DFT results

Compound	Symmetry	System	Functional	Result
Ba2CuP2	Cmc2_1, No. 36	+1.5% shear deformation between [100] and [001]	optPBE-vdW	density of states within about 0.2 eV of the Fermi level 0.620 states/eV per atom
molybdenum monoboride	I4_1/amd, No. 141	uniaxial ε_[001] = +3%, ε_⊥ = 0	vdW-DF2	density of states within about 0.2 eV of the Fermi level 0.407 states/eV per atom; energy relative to the unstrained cell 12.59 meV/atom; uniaxial stress, positive in tension 11.86 GPa
Co5CuAl4	P4/mmm	-	DFT (PBEsol)	density of states within about 0.2 eV of the Fermi level 0.678 states/eV per atom; spin polarisation near the Fermi level -37.33 %; largest spin moment on one atom 0.380 μB
FePdS2	P-6m2, No. 187	under 16 GPa pressure	r2SCAN meta-GGA	density of states within about 0.2 eV of the Fermi level 0.532 states/eV per atom; mean Fermi velocity 3.907 10⁵ m/s